Computed values

1. LaRhSi2 (lanthanum rhodium silicide) (Pnma): r2SCAN meta-GGA La 5d electron count per atom (filled states) 2.3, mean energy of the filled lanthanum 5d states measured from the Fermi level -2.70 eV, La 4f electron count per atom (filled states) 0.2, mean energy of the filled lanthanum 4f states measured from the Fermi level -1.94 eV, Rh 4d electron count per atom (filled states) 8.4, mean energy of the filled rhodium 4d states measured from the Fermi level -3.16 eV
2. Ti-Ga-Al compound Ti6GaAl5 (P2/m): r2SCAN meta-GGA Al 3p electron count per atom (filled states) 2.4, mean energy of the filled aluminum 3p states measured from the Fermi level -3.07 eV
3. Zr-Au compound ZrAu4 (I4/m): r2SCAN meta-GGA Zr 4d electron count per atom (filled states) 3.2, mean energy of the filled zirconium 4d states measured from the Fermi level -3.52 eV, Au 5d electron count per atom (filled states) 9.6, mean energy of the filled gold 5d states measured from the Fermi level -5.37 eV
4. Na2TiCl6 (sodium titanium chloride) (R-3): r²SCAN+rVV10 Ti 3d electron count per atom (filled states) 2.4, Cl 3p electron count per atom (filled states) 5.5, DOS-weighted average of E − E_VBM over occupied Cl 3p states -1.48 eV
5. Ba2EuTaO6 (barium europium tantalum oxide) (R-3): r2SCAN meta-GGA Ta 5d electron count per atom (filled states) 2.4, DOS-weighted average of E − E_VBM over occupied Ta 5d states -3.74 eV, O 2p electron count per atom (filled states) 5.0, DOS-weighted average of E − E_VBM over occupied O 2p states -2.29 eV
6. ordered Cr2Ga0.5Al0.5 (Cmmm): r2SCAN meta-GGA Cr 3d electron count per atom (filled states) 5.1, mean energy of the filled chromium 3d states measured from the Fermi level -2.64 eV, Ga 4s electron count per atom (filled states) 1.1, mean energy of the filled gallium 4s states measured from the Fermi level -7.84 eV, Ga 4p electron count per atom (filled states) 2.5, mean energy of the filled gallium 4p states measured from the Fermi level -3.98 eV
7. Ni15GaGe4 (nickel gallium germanide) (P4/mmm): r2SCAN meta-GGA Ge 4s electron count per atom (filled states) 1.5, mean energy of the filled germanium 4s states measured from the Fermi level -9.79 eV, Ge 4p electron count per atom (filled states) 3.0, mean energy of the filled germanium 4p states measured from the Fermi level -4.98 eV
8. Pd-Pt-Ga compound Pd2Pt3Ga (C2/m): r2SCAN meta-GGA Ga 4p electron count per atom (filled states) 2.1, mean energy of the filled gallium 4p states measured from the Fermi level -5.14 eV
9. Ag4ZnAl (Cmmm): r2SCAN meta-GGA Ag 4d electron count per atom (filled states) 9.8, mean energy of the filled silver 4d states measured from the Fermi level -5.36 eV, Zn 3d electron count per atom (filled states) 10, mean energy of the filled zinc 3d states measured from the Fermi level -7.91 eV, Al 3p electron count per atom (filled states) 2.9, mean energy of the filled aluminum 3p states measured from the Fermi level -3.63 eV
10. Ga2SSeTe (Cc): r²SCAN+rVV10 Ga 4s electron count per atom (filled states) 1.1, DOS-weighted average of E − E_VBM over occupied Ga 4s states -7.91 eV, Ga 4p electron count per atom (filled states) 1.7, Te 5s electron count per atom (filled states) 1.7, DOS-weighted average of E − E_VBM over occupied Te 5s states -10.79 eV, Te 5p electron count per atom (filled states) 4.3
11. W-Cr compound W4Cr3 (P6/mmm): r2SCAN meta-GGA W 5d electron count per atom (filled states) 4.9, mean energy of the filled tungsten 5d states measured from the Fermi level -2.89 eV, Cr 3d electron count per atom (filled states) 5.2, mean energy of the filled chromium 3d states measured from the Fermi level -2.24 eV
12. half-Heusler HfIrAs (F-43m): r2SCAN meta-GGA Hf 5d electron count per atom (filled states) 2.9, mean energy of the filled hafnium 5d states measured from the Fermi level -2.69 eV, Ir 5d electron count per atom (filled states) 8.0, mean energy of the filled iridium 5d states measured from the Fermi level -3.04 eV, As 4s electron count per atom (filled states) 1.6, mean energy of the filled arsenic 4s states measured from the Fermi level -11.83 eV
13. Ta4FeP (tantalum iron phosphide) (P4/mcc): r2SCAN meta-GGA Ta 5d electron count per atom (filled states) 4.1, mean energy of the filled tantalum 5d states measured from the Fermi level -2.39 eV, Fe 3d electron count per atom (filled states) 6.8, mean energy of the filled iron 3d states measured from the Fermi level -2.44 eV, P 3p electron count per atom (filled states) 3.5, mean energy of the filled phosphorus 3p states measured from the Fermi level -5.59 eV
14. BBaGaO4 (Pccn): r2SCAN meta-GGA Ba 5p electron count per atom (filled states) 5.9, DOS-weighted average of E − E_VBM over occupied Ba 5p states -10.00 eV, Ga 4s electron count per atom (filled states) 0.5, DOS-weighted average of E − E_VBM over occupied Ga 4s states -5.54 eV, Ga 4p electron count per atom (filled states) 0.8, DOS-weighted average of E − E_VBM over occupied Ga 4p states -3.28 eV
15. Y-Mg-Pd compound Y4MgPd5 (P4/mmm): r2SCAN meta-GGA Y 4d electron count per atom (filled states) 2.0, mean energy of the filled yttrium 4d states measured from the Fermi level -2.47 eV, Pd 4d electron count per atom (filled states) 9.3, mean energy of the filled palladium 4d states measured from the Fermi level -3.35 eV
16. LaSb3 (Pm-3m): r²SCAN+rVV10 La 5d electron count per atom (filled states) 2.2, La 4f electron count per atom (filled states) 0.3, mean energy of the filled lanthanum 4f states measured from the Fermi level -1.28 eV, Sb 5s electron count per atom (filled states) 1.7, mean energy of the filled antimony 5s states measured from the Fermi level -9.15 eV, Sb 5p electron count per atom (filled states) 3.2
17. La2Pd2RhScSn3 (Amm2): r2SCAN meta-GGA La 5d electron count per atom (filled states) 2.2, mean energy of the filled lanthanum 5d states measured from the Fermi level -2.34 eV, La 4f electron count per atom (filled states) 0.2, mean energy of the filled lanthanum 4f states measured from the Fermi level -1.77 eV, Sc 3d electron count per atom (filled states) 1.6, mean energy of the filled scandium 3d states measured from the Fermi level -1.91 eV
18. C10H8Br4CdN2 (P21/c): r²SCAN+rVV10 C 2p electron count per atom (filled states) 2.8, DOS-weighted average of E − E_VBM over occupied C 2p states -5.08 eV, Br 4p electron count per atom (filled states) 5.3, DOS-weighted average of E − E_VBM over occupied Br 4p states -1.57 eV
19. ScAgSn (P63mc): r2SCAN meta-GGA Sc 3d electron count per atom (filled states) 1.8, mean energy of the filled scandium 3d states measured from the Fermi level -2.04 eV, Ag 4d electron count per atom (filled states) 9.7, mean energy of the filled silver 4d states measured from the Fermi level -5.76 eV, Sn 5s electron count per atom (filled states) 1.5, mean energy of the filled tin 5s states measured from the Fermi level -8.11 eV
20. SmCoSb3 (samarium cobalt antimonide) (Pbcm): r2SCAN meta-GGA Sm 5d electron count per atom (filled states) 2.3, mean energy of the filled samarium 5d states measured from the Fermi level -2.75 eV, Co 3d electron count per atom (filled states) 8.1, mean energy of the filled cobalt 3d states measured from the Fermi level -1.69 eV, Sb 5s electron count per atom (filled states) 1.6, mean energy of the filled antimony 5s states measured from the Fermi level -9.60 eV
21. CuCdSnO4 (Imma): r²SCAN+U Cu 3d electron count per atom (filled states) 9.2, DOS-weighted average of E − E_VBM over occupied Cu 3d states -3.13 eV, Cd 4d electron count per atom (filled states) 9.9, DOS-weighted average of E − E_VBM over occupied Cd 4d states -6.70 eV, Sn 5s electron count per atom (filled states) 0.6, DOS-weighted average of E − E_VBM over occupied Sn 5s states -6.51 eV
22. C10H10AgClN4O4S (P21212): r²SCAN+rVV10 Cl 3p electron count per atom (filled states) 1.4, DOS-weighted average of E − E_VBM over occupied Cl 3p states -8.02 eV
23. O7Si2SrV (Cmcm): r²SCAN+U V 3d electron count per atom (filled states) 3.0, DOS-weighted average of E − E_VBM over occupied V 3d states -3.24 eV, Si 3p electron count per atom (filled states) 0.9, DOS-weighted average of E − E_VBM over occupied Si 3p states -6.25 eV, O 2p electron count per atom (filled states) 5.1, DOS-weighted average of E − E_VBM over occupied O 2p states -4.21 eV
24. Rb2KVCl6 (C2/m): r²SCAN+U+rVV10 Rb 4p electron count per atom (filled states) 6.0, DOS-weighted average of E − E_VBM over occupied Rb 4p states -9.46 eV, K 3p electron count per atom (filled states) 6.0, DOS-weighted average of E − E_VBM over occupied K 3p states -12.05 eV, V 3d electron count per atom (filled states) 3.4, DOS-weighted average of E − E_VBM over occupied V 3d states -1.83 eV